formula	case	functional	remark	result
HfO2 (amorphous) contacted on both sides by Ti3AlC(001)	Al atom (bonded to 1 C at 2.17 Å, 5 Ti at 2.90 to 3.06 Å and 1 Hf at 3.33 Å; bonded to the added C; in the electrode's outer plane) at C on O's site (0.4 Å outside the electrode's outer plane) in a stack	LAK ΔSCF on r2SCAN geometries	atoms' shifts narrowly missed their lab check; one small model of the interface; includes a wider rearrangement of the stack; atoms move off their sites; the stack's own moments are left out; the frozen core made Al's shifts 12% off in test molecules	ΔBE (Al 2p, same atom, with defect minus without) -0.28 eV
In-Ga-O in the amorphous phase (In:Ga at. ratio 1:5)	O atom (bonded to 1 In and 2 Ga; 2.97 Å from the defect) at an O vacancy (charge +2; the missing O was bonded to 1 In and 2 Ga; nearest metals Ga at 2.1 Å, Ga at 2.4 Å, In at 2.5 Å, Ga at 3.6 Å and Ga at 3.6 Å)	r2SCAN	such values missed their lab check; a learned potential made the glass; includes a lasting rearrangement of the glass; the sign means little, as η is near 1	¹⁷O quadrupole coupling constant (C_Q) 5.74 MHz; EFG asymmetry parameter η 0.91